DFT results

With transition-state theory on rev-vdW-DF2//r²SCAN+rVV10 (no better than guessing on published processes), we obtain for the initial uptake of (2,4-dimethylpentadienyl)(ethylcyclopentadienyl)ruthenium after the inhibitor trimethoxy(propyl)silane (100 Pa; a layer with a one-molecule gap in each cell wherever it stays) on bare Ru(0001) versus methylated amorphous SiO2 (a model of SiOCH), with 2.8 Si-CH3 and 1.4 OH per nm² (precursor at 10 Pa) (remark: this method missed its lab check on sticking probabilities; first steps on ideal surfaces, not a film's selectivity; one patch of a glass that a learned potential made; the slab may have a lower form; this approach missed its lab check on selectivity; uptake on SiOCH may be too low) an orders of magnitude by which uptake on Ru(0001) is faster than on SiOCH at 250 °C of 10.9 and an orders of magnitude by which uptake on Ru(0001) is faster than on SiOCH at 350 °C of 9.7.